When a surface O atom (bonded to 2 Hf, and to W of the adsorbate; 0.6 Å below the adsorbate-free surface's top heavy atom) beside intact adsorbed WCl6 on OH-terminated m-HfO2(-111) (terminal OH: 2.3 nm⁻², bridging OH: 2.3 nm⁻²) (coverage = 0.76/nm2) is calculated with r2SCAN+rVV10 (remark: at best metastable, as a reacted form is lower; a bond of the surface opens), the minimum O–Hf bond length is 2.30 Å, the longest O–Hf bond is 2.65 Å and the substrate–adsorbate bond distance d(O–W) is 1.85 Å.